First-principles data

According to r2SCAN, the (010) surface of LaRu2AlO6 in Pmn21 (11.1 Å film) has a mean distance to the nearest neighbour of 1.937 Å, a distance between the film's outermost nuclei of 9.617 Å and a shortest distance between two atoms of 1.780 Å.